DFT results

WC run on WGeSi (001) surface (space group Cmcm), 11.6 Å film (remark: doubtful: it includes the strain energy of another functional's geometry) finished: surface formation energy = 2.16 J m-2